Computed values

Task: estimate the LAK result for In3GaP4 in P-43m (remark: doubtful: it includes the strain energy of another functional's geometry).
Answer: energy of mixing from InP and GaP in the F-43m structure 19.67 meV/atom